Calculated properties

| Compound | Space group | Case | Method | Remark | Result |
|---|---|---|---|---|---|
| Cu4CdSnS6 | P2/m | - | PET-OMat-S (machine-learned potential) | - | volume 17.5 A^3/atom |
| LaTiSbO6 | P312 | - | LAK | - | calculated direct gap E_g,dir 3.775 eV |
| Ba2Ni2Sn | C2/c | - | DFT-PBEsol | - | bulk modulus B 51 GPa |
| HfPtGe | Pnma | +1% (010) biaxial strain | HSE12s | - | volume 16.9 A^3/atom |
| BaAu2Ge | P63/mmc | - | SevenNet-l3i5 (machine-learned potential) | - | E_form -0.56 eV atom⁻¹ |
| V5CrFe4 | P4/mmm | - | DFT-r2SCAN | doubtful | E_form -0.07 eV atom⁻¹ |
| Pu2SOH2 | P-4m2 | - | LDA+U | - | net magnetic moment μ 1.67 μ_B/atom |
| Rh5Ge | C2/m | -1.5% biaxial strain in the (001) plane | DFT-r2SCAN | - | volume 13.6 A^3/atom |
| MnGa2SbO8 | Cmmm | at 15 GPa | DFT-HSE06 | doubtful | calculated E_g 0.26 eV |
| MnAl2TiO6 | R3 | +1% biaxial strain in the (0001) plane | DFT-HSE06 | not the ground state | calculated E_g 3.38 eV |
| C36H30S6 | P-1 | - | rVV10 | - | E_form -0.04 eV atom⁻¹ |
| FeNi2Au | R-3m | - | PET-OMat-S (machine-learned potential) | - | lowest q = 0 optical phonon frequency ν_opt (minus sign if imaginary) 61.46 cm⁻¹ |
| LaMnGe | Pmmn | 90° spin spiral | HISS | doubtful: it includes the strain energy of another functional's geometry | ΔE vs. the calculation with initially parallel spins -270.1 meV per Mn atom |
| Fe9Al2Si | P-3m1 | - | HISS | doubtful: the run may have ended in a false, metastable or unconverged electronic or spin state | net magnetic moment μ 2.03 μ_B/atom |
| Ti4NiAl5 | P4/mmm | - | DFT-HSE06 | - | E_form -0.52 eV atom⁻¹ |
| RhCoAl2 | P4/mmm | P4/mmm order with 67% unlike pairs | DFT-PBEsol | - | net magnetic moment μ 0.02 μ_B/atom |
| ZrSe2 | R-3m | - | r2SCAN+rVV10 | - | E_form -1.56 eV atom⁻¹ |
| Hf6GaAs2 | P3 | - | MACE-MPA-0 (machine-learned potential) | - | bulk modulus B 137 GPa |
| TiPdPt6 | C2/m | - | DFT-HSE06 | - | calculated E_g 0.00 eV |
| Ta4Pt5Pd | P4/mmm | - | PET-MAD-S 1.6 (machine-learned potential) | without LO-TO splitting | ω_max(Γ) 200 cm⁻¹ |
| Ni7Pb | P-6m2 | - | AM05 | - | net magnetic moment μ 0.31 μ_B/atom |
| KAsSe3 | Immm | - | DFT-r2SCAN | - | ρ 3.686 g/cm3; average distance from each atom to its closest neighbor 2.553 Å; a-axis lattice constant 7.378 Å; unit-cell parameter b 8.640 Å; lattice parameter c 9.919 Å; average first-shell bond length around the Se site 2.337 Å |
| ordered Ti0.75Zr0.25C | Cmmm | lattice fixed to that of Ti3VC4 | DFT-r2SCAN | - | D(E) averaged from about 0.2 eV below to about 0.2 eV above E_F 0.126 states/eV per atom |
| MgCu5S5Se | P3m1 | - | SevenNet-l3i5 (machine-learned potential) | - | volume 18.8 A^3/atom |
| Hf2Rh3 | I4/mmm | - | DFT-PBEsol | - | D(E) averaged from about 0.2 eV below to about 0.2 eV above E_F 0.602 states/eV per atom |
| ScSi2 | I41/amd | - | r2SCAN+D3(BJ) | - | E_form -0.44 eV atom⁻¹ |
| RbLiZrF6 | P312 | - | WC | doubtful: it includes the strain energy of another functional's geometry | E_form -3.40 eV atom⁻¹ |
| GdLa3O | P4/mmm | - | DFT-r2SCAN | - | D(E) averaged from about 0.4 eV below to about 0.4 eV above E_F 0.884 states/eV per atom; G_VRH 27.02 GPa; VRH-averaged elastic modulus E 68.18 GPa; single-crystal elastic constant C11 68.40 GPa; single-crystal elastic constant C12 36.57 GPa; single-crystal elastic constant C13 35.81 GPa |
| Al3GaS4F4 | P3m1 | - | SevenNet-0+D3(BJ) (machine-learned potential) | - | single-crystal elastic constant C44 6.59 GPa; Poisson's ratio (Hill) 0.298 |
| TiRu3 | Pm-3m | - | DFT-PBEsol | - | calculated E_g 0.00 eV |
| LaCoPb | P4/nmm | - | DFT-r2SCAN | - | net magnetic moment μ 0.61 μ_B/atom |
| MgAg2SiSe4 | I-42m | - | mBEEF | - | volume 25.4 A^3/atom |